Calculated properties

Calculations on Ba2Nb3SbO12 (P1, triclinic) with DFT (r2SCAN) yield a density ρ of 5.76 g/cm^3 and an E_coh per atom of 6.17 eV/atom.
Calculations on NH4InBr2 (F-43m, cubic) with r2SCAN+rVV10 yield a density ρ of 3.88 g/cm^3, a decomposition energy (negative if stable) of 23 meV per atom and an E_coh per atom of 3.08 eV/atom.
When Na2Ge2Se5 (orthorhombic, first modification) is measured, the density is 4.071 g/cm³ (X-ray density). With r2SCAN+rVV10, we obtain for Na2Ge2Se5 (Cmcm) a density ρ of 3.97 g/cm^3, a decomposition energy (negative if stable) of 14 meV per atom and an E_coh per atom of 3.35 eV/atom.
Calculations on intermetallic Zr3Cd (P4/mmm, tetragonal) with DFT (r2SCAN) yield a density ρ of 7.10 g/cm^3, a decomposition energy (negative if stable) of 13 meV per atom and a D(EF) of 0.91 per eV per atom.
Calculations on NaAgSi (F-43m) with DFT (r2SCAN) yield a density ρ of 4.25 g/cm^3, a decomposition energy (negative if stable) of 411 meV per atom, an E_coh per atom of 2.52 eV/atom and a D(EF) of 0.53 per eV per atom.
When BaPbO3 (perovskite type) is measured, the density is 8.352 g/cm³ (X-ray cell volume). Calculations on orthorhombic perovskite barium metaplumbate with DFT (r2SCAN) yield a density ρ of 8.26 g/cm^3, a decomposition energy (negative if stable) of -30 meV per atom and an E_coh per atom of 4.59 eV/atom.
Calculations on alpha-YbAlB4 with DFT (r2SCAN) yield a density ρ of 6.80 g/cm^3, a decomposition energy (negative if stable) of -19 meV per atom, an E_coh per atom of 5.57 eV/atom and a D(EF) of 0.31 per eV per atom.
With r2SCAN+rVV10, we obtain for alpha-LiMgP a density ρ of 1.94 g/cm^3, a decomposition energy (negative if stable) of -92 meV per atom and an E_coh per atom of 3.23 eV/atom.
Calculations on Na2BeB2O5 (C2, monoclinic) with DFT (r2SCAN) yield a density ρ of 2.29 g/cm^3, a decomposition energy (negative if stable) of 57 meV per atom and an E_coh per atom of 5.75 eV/atom.
With r2SCAN+rVV10, we obtain for SrCa2H6 (strontium calcium hydride) (P-3m1, trigonal) a density ρ of 2.25 g/cm^3, a decomposition energy (negative if stable) of 48 meV per atom and an E_coh per atom of 2.91 eV/atom.
Calculations on LiAgI2 (lithium silver iodide) (I-42d, tetragonal) with r2SCAN+rVV10 yield a density ρ of 4.62 g/cm^3, a decomposition energy (negative if stable) of 14 meV per atom and an E_coh per atom of 2.73 eV/atom.
Calculations on LaIr2Ge2 (lanthanum iridium germanide) (P4/nmm, tetragonal) with DFT (r2SCAN) yield a density ρ of 11.87 g/cm^3, a decomposition energy (negative if stable) of -62 meV per atom, an E_coh per atom of 6.06 eV/atom and a D(EF) of 0.52 per eV per atom.
Calculations on intermetallic LiZrPdTl (F-43m, cubic) with r2SCAN+rVV10 yield a density ρ of 9.81 g/cm^3, a decomposition energy (negative if stable) of 14 meV per atom and an E_coh per atom of 4.07 eV/atom.
Calculations on hafnium molybdate (P-3m1, trigonal) with DFT (r2SCAN) yield a density ρ of 4.54 g/cm^3, a decomposition energy (negative if stable) of -9 meV per atom and an E_coh per atom of 6.22 eV/atom.
As measured, PbSb2S4 (zinckenite, P63) has a density of 5.21 g/cm³ (natural mineral, specific gravity). Calculations on PbSb2S4 (R-3m, rhombohedral) with r2SCAN+rVV10 yield a density ρ of 5.53 g/cm^3, a decomposition energy (negative if stable) of 75 meV per atom and an E_coh per atom of 3.36 eV/atom.
Calculations on intermetallic Li2MoRuAl4 (P4/mmm, tetragonal) with DFT (r2SCAN) yield a density ρ of 4.73 g/cm^3, an E_coh per atom of 3.97 eV/atom and a D(EF) of 0.463 per eV per atom.
Calculations on NaCa4Nb3S12 (sodium calcium niobium sulfide) (P21/c, monoclinic) with DFT (r2SCAN) yield a density ρ of 2.56 g/cm^3 and an E_coh per atom of 4.81 eV/atom.
Calculations on BaCuP (P63/mmc) with r2SCAN+rVV10 yield a density ρ of 5.58 g/cm^3, a decomposition energy (negative if stable) of -57 meV per atom, an E_coh per atom of 4.20 eV/atom and a D(EF) of 0.12 per eV per atom.
Calculations on V2MoP (vanadium molybdenum phosphide) (P42/mmc, tetragonal) with DFT (r2SCAN) yield a density ρ of 7.36 g/cm^3, a decomposition energy (negative if stable) of 92 meV per atom, an E_coh per atom of 5.15 eV/atom and a D(EF) of 0.52 per eV per atom.
Experiment gives ZrTe2 (P-3m1) a density of 6.38 g/cm³. With r2SCAN+D4, we obtain for CdI2-type zirconium ditelluride a density ρ of 6.08 g/cm^3, a decomposition energy (negative if stable) of -78 meV per atom and a D(EF) of 0.17 per eV per atom.
With r2SCAN+rVV10, we obtain for ordered GeTe0.5Se0.5 (P21/m, monoclinic) a density ρ of 5.56 g/cm^3, a decomposition energy (negative if stable) of 13 meV per atom, an E_coh per atom of 3.47 eV/atom and a D(EF) of 0.04 per eV per atom.
Calculations on Mg4ScO4N (I4/mmm) with DFT (r2SCAN) yield a density ρ of 3.71 g/cm^3 and an E_coh per atom of 5.47 eV/atom.
With DFT (r2SCAN), we obtain for Na2CdO2 (sodium cadmium oxide) (Pbcn, orthorhombic) a density ρ of 4.34 g/cm^3, a decomposition energy (negative if stable) of 8 meV per atom and an E_coh per atom of 3.12 eV/atom.
Calculations on BeS2 (beryllium sulfide) (Pa-3, cubic) with DFT (r2SCAN) yield a density ρ of 2.85 g/cm^3, a decomposition energy (negative if stable) of 307 meV per atom and an E_coh per atom of 3.74 eV/atom.
Calculations on AgBiCdF6 (P-6) with r2SCAN+rVV10 yield a density ρ of 7.80 g/cm^3, a decomposition energy (negative if stable) of -8 meV per atom and an E_coh per atom of 3.68 eV/atom.
Calculations on Na2MgPdH6 (sodium magnesium palladium hydride) (Fm-3m, cubic) with DFT (PBEsol) yield a density ρ of 2.91 g/cm^3 and a D(EF) of 0.15 per eV per atom.
Calculations on B2P2O7F2 (P21212) with DFT (r2SCAN) yield a density ρ of 2.27 g/cm^3, a decomposition energy (negative if stable) of 62 meV per atom and an E_coh per atom of 5.64 eV/atom.
Calculations on CaMg(TeO3)2 (R-3, rhombohedral) with DFT (r2SCAN) yield a density ρ of 4.78 g/cm^3, a decomposition energy (negative if stable) of 279 meV per atom and an E_coh per atom of 4.28 eV/atom.
With r2SCAN+U, we obtain for Ca2CoTaO6 (calcium cobalt tantalum oxide) (R-3, rhombohedral) a density ρ of 6.24 g/cm^3 and a decomposition energy (negative if stable) of 32 meV per atom.
With DFT (r2SCAN), we obtain for Ca2As (calcium arsenide) (I4/mmm, tetragonal) a density ρ of 3.14 g/cm^3, a decomposition energy (negative if stable) of 46 meV per atom, an E_coh per atom of 3.47 eV/atom and a D(EF) of 0.17 per eV per atom.
Calculations on BeAlB (F-43m) with DFT (r2SCAN) yield a density ρ of 2.57 g/cm^3, a decomposition energy (negative if stable) of -31 meV per atom and a D(EF) of 0.01 per eV per atom.
Calculations on CoSc7Cl12 (cobalt scandium chloride) (R-3, rhombohedral) with DFT (r2SCAN) yield a density ρ of 2.84 g/cm^3, a decomposition energy (negative if stable) of -50 meV per atom and an E_coh per atom of 4.50 eV/atom.